Computed values

MoO2F2/CH3CH(CH3)OH process for Mo, MoO2F2(g) + 3 CH3CH(CH3)OH(g) → Mo(s) + 3 CH3C(CH3)O(g) + 2 H2O(g) + 2 HF(g)
functional: CCSD(T) with measured sublimation enthalpies
reaction enthalpy at 298 K: 0.98 eV

polar orthorhombic (Pca21) HfO2 with Gd on 12.5% of the cation sites, Ti on 6.25% of the cation sites and compensating vacancies on 3.12% of the O sites, stress-free, one quasi-random Hf26Gd4Ti2O62 cell, uniform polarization reversal with the polar and spacer layers swapping roles
functional: r2SCAN+rVV10
remark: the polar phase is strongly distorted; 4f levels left out
volume per cation site (at the transition state): 33.89 Å³
calculated band gap (at the transition state): 3.34 eV